diffusion of the interstitial H along the Σ5 (310)[001] symmetric tilt grain boundary in diamond-cubic Si, charge 0; DD-PBE0 (remark: not checked against measurements); energy barrier to migration along [1-30] 0.55 eV
porous methylated silica glass (SiCOH) containing two CH3 groups per three Si (modeled by Si27C18O45H54), reaction Si-CH3 + HCl → Si-Cl + CH4 of one molecule with one Si-CH3 bond, at one 1.84 Å bond picked for a low transition state, with the attacked Si bonded to O at 1.61, O at 1.63, O at 1.63 and C at 1.84 Å, and the leaving C to 3 H and 1 Si at angles of 111°, 111° and 112° to the bond; PBE0-D3(BJ) on r2SCAN+rVV10 geometries (remark: the same calculation in r2SCAN+rVV10 missed its lab check on reaction energies; the glass is a bond-switching model); reaction energy (relative to the gas-phase molecule and pristine glass, by-product in the gas phase, negative if exothermic) -1.03 eV
the intermediate in the aqueous cleavage of the Sn-O bond of Sn(CH3)(OH)2-OSn(OH)2CH3 (a cluster model of a tin-oxo resist) by HBr, 3 further explicit waters, etchant at 1 mol/L, its parts already together, a path on which the metal first binds the new group; at this point: with the bond whole and a new group other than water on the metal; ωB97M-V/SMD//B3LYP-D4; WBI of the Sn–O bond to the leaving group 0.38; charge of the central Sn in Knizia's intrinsic atomic orbital scheme 1.71 e; net atomic charge of the leaving O from IAO population analysis -0.87 e; Wiberg bond order of the new Sn–Br bond 0.58
gaseous HfF⁺, singlet, cation of: hafnium monofluoride; r2SCAN-D4//ωB97X-D3(BJ); ΔE_elec(triplet − singlet) 0.08 eV
Mo3Si in Pm-3n, F interstitial, HF and H2 partial pressures of 1 bar each, compound formation neglected; RPBE on rescaled r2SCAN geometries (remark: not checked against measurements); log10 of the equilibrium concentration of dissolved F in atoms per host atom at 100 °C -72.4; log10 of the equilibrium concentration of dissolved F in atoms per host atom at 400 °C -42.0; log10 of the equilibrium concentration of dissolved F in atoms per host atom at 800 °C -27.8
a single Ru adatom on Cu(111) under 3% of biaxial compression; PBEsol (remark: the same calculation in r2SCAN+rVV10 missed its lab check on metal adatoms); adatom binding energy relative to the free atom (negative = bound) -3.900 eV
orthorhombic HfO2 (Pca21, No. 29) with 6.25% of its cations replaced by Al, one (001) cation plane being filled before the adjacent one is started, and 1.56% of its O sites left vacant to balance the charge, fully relaxed Hf30Al2O63 supercell; r2SCAN+rVV10 (remark: not checked against measurements); BH 210 GPa; polycrystalline shear modulus in the Hill approximation 108 GPa
4H-SiC, B interstitial, 4H phase, defects with charge +1, ignoring phonon scattering by free carriers, mean over crystal directions; PBEsol (partly with r2SCAN force constants) + T-matrix and Boltzmann transport (remark: the same calculation in r2SCAN missed its lab check on dopants that give free carriers; the defect's scattering is probably a little low; from a small supercell, whose images affect the defect strongly); concentration of defects at which the phonon thermal conductivity at 300 K falls by 10% 1.1e+19 cm^-3; concentration of defects at which the phonon thermal conductivity at 300 K falls by 50% 2.4e+20 cm^-3
a-GaZnO (Ga:Zn = 1:5), Zn atom (bonded to 3 O; to 4 O without the defect; 2.54 Å from the defect) at an O vacancy (charge +2; the missing O was bonded to 4 Zn; nearest metals Zn at 2.4 Å, Zn at 2.5 Å, Zn at 2.5 Å, Zn at 2.7 Å and Zn at 3.6 Å); HSE06 on r2SCAN geometries (remark: such values missed their lab check; a learned potential made the glass); ⁶⁷Zn NQCC (C_Q) 57.1 MHz
amorphous InGaZnO4 (a-InGaZnO4), Zn atom (bonded to 4 O; 2.89 Å from the defect) at an O vacancy holding one H (charge -1; as H on metal; the missing O was bonded to 1 Ga and 2 Zn; nearest metals Zn at 1.9 Å, Ga at 2.0 Å, Zn at 2.1 Å, Ga at 2.6 Å and Zn at 2.9 Å); HSE06 on r2SCAN geometries (remark: such values missed their lab check; a learned potential made the glass; metals trap two of the electrons, and in HSE06 such forms are almost never as stable as charge +1; includes a lasting rearrangement of the glass); ⁶⁷Zn NQCC (C_Q) -13.1 MHz
Ru(chd)(CO)3 adsorbed on Ru(10-15), chd: 1,3-cyclohexadiene; detailed balance with unit sticking on r2SCAN+rVV10//rev-vdW-DF2 (remark: the same calculation in rev-vdW-DF2 missed its lab check on binding energies; some starts fell apart, so it may be short-lived); log10 of the desorption rate constant in s⁻¹ at 200 °C -29.6; log10 of the desorption rate constant in s⁻¹ at 300 °C -20.7; log10 of the desorption rate constant in s⁻¹ at 400 °C -14.6
peroxide defect formed by hole self-trapping (charge state +2) in amorphous In-Ga-Zn-O (In:Ga:Zn = 1:2:1), on atoms within a few Å of an O site at the VBM, initial O–Zn bond lengths 1.89, 1.92 and 1.94 Å, EF at the CBM, relative to the pristine film; DD-PBE0 (remark: a learned potential made the glass; not checked against measurements, and a related check on crystals missed; one site in one model; includes a lasting rearrangement of the glass); formation energy in charge state +2 5.02 eV
OH-terminated amorphous Ta2O5 (4.7 OH nm⁻²), O atom (in Cl2HHfO; bonded to H and Hf; accepting an H bond from O) of the adsorbed product of the step O-HfCl3* + H2O → O-HfCl2(OH)* + HCl (earlier: HfCl4 binds at O-H and loses Cl as HCl), adsorbed at an areal density of 0.79/nm²; r2SCAN+rVV10 (remark: one small patch, and a learned potential made the glass; the surface is metastable, as it has a lower form; the product may have lower forms); d(O–H) 0.96 angstrom; d(O–Hf) 2.00 angstrom; H-to-acceptor distance in the hydrogen bond received from oxygen 1.54 angstrom; vertical distance above the highest heavy atom of the adsorbate-free surface 0.0 angstrom
gaseous Mo(CO)5, name: pentacarbonylmolybdenum; B2GP-PLYP-D3(BJ)//ωB97X-D3(BJ) (remark: not checked against measurements); vertical EA 1.72 eV; adiabatic electron affinity EA_ad 1.96 eV; anion vertical detachment energy 2.12 eV
BCl3 on the clean rutile SnO2(110) surface, molecular adsorption, coverage 0.78 nm⁻²; r2SCAN+rVV10 (remark: at best metastable, as a reacted form is lower in r2SCAN+rVV10); surface deformation energy 1.05 eV; ΔE_def of the adsorbate 2.08 eV; interaction energy (E_int) of the distorted fragments, adsorbate and surface -4.23 eV; nonlocal vdW term of the adsorption energy -0.48 eV; change in vibrational zero-point energy (ZPE) due to adsorption 0.04 eV; highest harmonic ν̃ of the adsorbate 890 cm^-1
monoclinic ZrO2, Si substitutional on Zr, overall spin moment 1 μB when the defect charge is +1, 0 μB when it is 0, metastable arrangement when it is +1; r²SCAN (remark: such energies were too low in their lab check); vertical photoluminescence energy for electron capture at charge +1 2.82 eV
otherwise clean (2×4)-reconstructed (001) surface of InP with mixed dimers, reaction Cl* + H* → HCl(g) (recombinative desorption) at the two atoms of one dimer (In-Cl and P-H), 2.77 nm² supercell; rev-vdW-DF2//r2SCAN+rVV10 (remark: not checked against measurements); reaction energy to the separated products 1.39 eV
loss of a C atom from CCCC* to the Rh(111) surface, leaving CCC* + C*; harmonic transition-state theory on optB88-vdW//rev-vdW-DF2 (remark: the same calculation in rev-vdW-DF2 missed its lab check on barriers); log10 of the forward rate coefficient in s⁻¹ at 200 °C -0.4; log10 of the forward rate coefficient in s⁻¹ at 300 °C 1.9; log10 of the forward rate coefficient in s⁻¹ at 400 °C 3.5; lg(k_rev/s⁻¹) at 300 °C, site-normalised, unit coverages -0.1
H2S adsorbed on α-cristobalite SiO2(101) with 4.9 single silanols per nm², coverage 0.61 per nm², intact; rev-vdW-DF2//r2SCAN+rVV10 (remark: the same calculation in r2SCAN+rVV10 missed its lab check); energy of adsorption, negative when adsorption is favorable -0.37 eV
CaPdIn4 in Cmcm, r2SCAN structure, axes a < c < b; PBEsol; vF (Fermi-surface average) 8.81 ×10⁵ m/s
isolated slab with 6 metal-atom layers built from bulk P21/c Hf0.5Zr0.5O2 in the (001) orientation, alternating Hf/Zr planes, under -1.5% in-plane biaxial strain, no adsorbates; r2SCAN+rVV10 (remark: not checked against measurements); normal stress along the film's 5.03 Å in-plane cell edge for bulk material under identical strain (compression negative) -6.42 GPa; in-plane σ_bulk perpendicular to the 5.03 Å cell edge at the same strain (σ > 0 in tension) -7.10 GPa; in-plane shear stress along the 5.03 Å cell axis (absolute value, bulk reference at the same strain) 0.00 GPa; surface excess stress parallel to the cell edge of length 5.03 Å (positive values indicate tension) 3.39 N/m; surface stress perpendicular to the 5.03 Å cell edge (tensile positive) 5.99 N/m; absolute in-plane shear surface stress parallel to the 5.03 Å cell edge 5.43 N/m
the reaction SiH2I2* → SiH2I* + I* on Si-terminated ZrSi2(021) (axes c < a < b); harmonic transition-state theory on RPBE//rev-vdW-DF2 (remark: the reactant is unbound in this method, so this means little); log10 of the forward rate coefficient in s⁻¹ at 200 °C 13.0; log10 of the forward rate coefficient in s⁻¹ at 300 °C 13.1; log10 of the forward rate coefficient in s⁻¹ at 400 °C 13.1
β-Si3N4 in P6_3/m, Pb substitutional on Si, most stable geometry for each charge state; HSE06 (remark: not checked against measurements); lowest principal value of the defect elastic dipole, q = -2, Fermi energy at the valence-band maximum (expansion positive) 9.5 eV; second-largest principal value of the elastic dipole tensor Pij at q = -2 with the Fermi level at the valence band edge (positive sign for expansion) 11.5 eV; elastic dipole tensor, max. principal value (q = -2, EF at VBM, > 0 for expansion) 34.9 eV
ZnS in F-43m, γ-line for a rigid shift of 1/2[1-10] on the (111) plane, slip between the widely spaced atomic planes (shuffle); LDA on r2SCAN geometries (remark: not checked against measurements); unstable SFE with out-of-plane relaxation only 995 mJ/m²